According to r2SCAN, Li₂Pb₃NpS₆ in C2/m has a density of states effective mass for electrons of 9.5 mₑ, an effective density of states in the conduction band at 300 K of 7.4e+20 cm⁻³, a splitting between the lowest CB and the next like-spin CB of 0.00 eV, an effective mass of holes of 1.0 mₑ, a hole DOS mass m_dh of 1.0 mₑ and a N_v at 300 K of 2.7e+19 cm⁻³.

At the r2SCAN level, Pt₆AlGe in P4/mmm shows a germanium 4p occupation number per atom of 2.5 and an occupied Ge 4p band center relative to the Fermi level of -5.46 eV.